Computed values

With rev-vdW-DF2//r2SCAN+rVV10, we obtain for a neutral Sn atom on Ge's site in clean Ge(001)-2×1 with −3.0% in-plane biaxial strain (1.20 nm² cell) (remark: r2SCAN+rVV10 missed its lab check; includes a rearrangement of the surface) a layer-9-to-layer-3 segregation energy, beneath-dimer-row position, negative values favour segregation of -0.22 eV and a fourth-layer segregation energy under a dimer row, referenced to the ninth layer, negative if favourable of -0.06 eV.
With r2SCAN+rVV10, we obtain for a neutral Te atom on Si's site in H-terminated Si(001)-(2×1) under +1.5% in-plane strain (2.44 nm² cell) (remark: this method missed its lab check; includes a rearrangement of the surface) a layer-9-to-layer-3 segregation energy, beneath-dimer-row position, negative values favour segregation of -0.10 eV.
With rev-vdW-DF2//r2SCAN+rVV10, we obtain for a neutral Al atom on C's site in clean 2×1-reconstructed diamond(001) (1.01 nm² cell) (remark: r2SCAN+rVV10 missed its lab check; includes a rearrangement of the surface; its electronic state is in doubt) a layer-9-to-layer-3 segregation energy, beneath-dimer-row position, negative values favour segregation of -5.13 eV and a fourth-layer segregation energy under a dimer row, referenced to the ninth layer, negative if favourable of -0.41 eV.
With rev-vdW-DF2//r2SCAN+rVV10, we obtain for a neutral In atom on Si's site in clean P/Si(001)-2×1 (2.36 nm² cell) (remark: r2SCAN+rVV10 missed its lab check; includes a rearrangement of the surface) an E(layer 3, under a dimer row) − E(layer 9), negative if favorable of 0.24 eV.
With HSE06-D3(BJ)//r2SCAN+rVV10, we obtain for a neutral Pb atom on Si's site in clean Si(001)-2×1 terminated by a monolayer of As (2.36 nm² cell) (remark: r2SCAN+rVV10 missed its lab check; includes a rearrangement of the surface) a layer-9-to-layer-3 segregation energy, beneath-dimer-row position, negative values favour segregation of 0.40 eV.